DFT results

| compound | symmetry | functional | result |
|---|---|---|---|
| tetragonal Al1 Mo1 V2 | P4/mmm, no. 123 | DFT-r2SCAN | mean Bader basin volume (V) 12.2 Å³; mean Bader basin volume (Mo) 19.6 Å³; mean Bader basin volume (Al) 13.5 Å³ |
| monoclinic C$_9$H$_{19}$ClN$_2$O$_2$S$_2$Si | Pc, no. 7 | r2SCAN+rVV10 | mean Bader basin volume (N) 10.7 Å³; mean Bader basin volume (H) 6.1 Å³; mean Bader basin volume (Si) 4.2 Å³; mean Bader basin volume (C) 8.8 Å³; mean Bader basin volume (O) 14.8 Å³; mean Bader basin volume (S) 31.7 Å³ |
| trigonal Ba1 Cr1 O8 P2 | P$\bar{3}$, no. 147 | r2SCAN+U | mean Bader basin volume (Ba) 24.1 Å³; mean Bader basin volume (Cr) 6.7 Å³; mean Bader basin volume (P) 2.8 Å³; mean Bader basin volume (O) 14.7 Å³ |
| monoclinic C$_5$H$_5$NS | P2$_1$/c, no. 14 | r2SCAN+rVV10 | mean Bader basin volume (C) 10.4 Å³; mean Bader basin volume (H) 5.2 Å³; mean Bader basin volume (N) 13.3 Å³; mean Bader basin volume (S) 31.2 Å³ |
| UNpSbN2 | I4mm | DFT-r2SCAN | mean Bader basin volume (U) 18.6 Å³; mean Bader basin volume (Np) 18.9 Å³; mean Bader basin volume (Sb) 34.2 Å³; mean Bader basin volume (N) 11.8 Å³ |
| orthorhombic B4 Cr3 W1 | Imm2, no. 44 | DFT-r2SCAN | mean Bader basin volume (W) 12.6 Å³; mean Bader basin volume (Cr) 8.8 Å³; mean Bader basin volume (B) 8.0 Å³ |
| Ba6Sr2RhAu | Fm-3m | DFT-r2SCAN | mean Bader basin volume (Ba) 42.8 Å³; mean Bader basin volume (Sr) 87.4 Å³; mean Bader basin volume (Rh) 44.4 Å³; mean Bader basin volume (Au) 47.4 Å³ |
| Rb2N2Te | C2/c | r2SCAN+rVV10 | mean Bader basin volume (Rb) 29.7 Å³; mean Bader basin volume (N) 17.5 Å³; mean Bader basin volume (Te) 59.8 Å³ |